Task: estimate the r2SCAN-L result for Mg₂MnPN₄ [Fmm2, no. 42] (remark: doubtful: it includes the strain energy of another functional's geometry).
Answer: heat of formation -0.80 eV atom⁻¹

Q: What does rigid-ion Morse (force field) give for Ca₂TiO₄ [I4/mmm, no. 139]?
A: The average volume per atom is 12.4 Å³/atom.

Q: What does r2SCAN give for In₃PAs₂ [Imm2, no. 44] (+0.8% equibiaxial strain in (001))?
A: The E_strained − E_unstrained is 0.887 meV atom⁻¹ and the avg. in-plane stress (+ = tension) is 0.657 GPa.

Q: What does rVV10 give for Ne [Fm-3m, no. 225]?
A: The electron effective mass is 0.77 mₑ.
When Ne (solid, Fm-3m) is measured, the electron mass is 0.5 m_e (from Wannier series of methyl iodide impurity, impurity absorption spectra).

Task: estimate the MACE-MPA-0 (machine-learned potential) result for Hf₂NbGe₂ [P4/mbm, no. 127].
Answer: modulus of rigidity (Hill average) 96.38 GPa, aggregate Young's modulus Y (VRH) 239.0 GPa, C11 292.8 GPa, C12 93.00 GPa, C13 95.99 GPa and C33 231.0 GPa

Q: What does B1WC give for Cs₃TbF₆ [Fm-3m, no. 225]?
A: The largest atomic spin magnetic moment is 5.860 μB.

Q: What does r2SCAN give for Ti₄RuRh [P4/mmm, no. 123] (constrained to the Zr₄RuRh lattice)?
A: The average nearest-neighbor distance ⟨dNN⟩ is 2.840 angstrom and the mean distance d_avg of the 14 nearest atoms from the Ti site is 3.132 angstrom.

Task: estimate the SevenNet-l3i5 (machine-learned potential) result for HfZrCSi [R3m, no. 160].
Answer: average volume per atom 16.0 Å³/atom

Q: What does LDA give for Mg₄IrPtAl₂ [P-6m2, no. 187] (-2% equibiaxial strain in (0001)) (remark: doubtful)?
A: The electronic density of states near the Fermi level (within about 0.2 eV) is 0.368 states/eV per atom.

Task: estimate the r2SCAN+D3(BJ) result for C₂₀H₁₀N₄S₂ [P-1, no. 2] (remark: doubtful: it includes the strain energy of another functional's geometry).
Answer: heat of formation 0.05 eV atom⁻¹

Q: What does PBEsol+D3 give for Ga2Al4P3Sb3 [P-4m2] (-1.2% biaxial strain in the (001) plane)?
A: The reciprocal of the direction-averaged inverse hole effective mass is 0.189 mₑ.

Q: What does optB88-vdW give for YHBrI [P-3m1]?
A: The average volume per atom is 24.0 Å³/atom.

Task: estimate the r2SCAN result for Nb₃GeN [Cmcm, no. 63] (remark: doubtful: it includes the strain energy of another functional's geometry).
Answer: heat of formation -0.78 eV atom⁻¹

Q: What does AM05 give for Ba₂Au₆Tl₅In [Pm, no. 6] (remark: doubtful: it includes the strain energy of another functional's geometry)?
A: The heat of formation is -0.29 eV atom⁻¹.

Q: What does BLYP give for TiVO₄ [Pmc2₁, no. 26] (remark: doubtful: it includes the strain energy of another functional's geometry)?
A: The heat of formation is -3.03 eV atom⁻¹.

Task: estimate the r2SCAN result for Cs₄F₃Br [Pmmm, no. 47].
Answer: average volume per atom 33.3 Å³/atom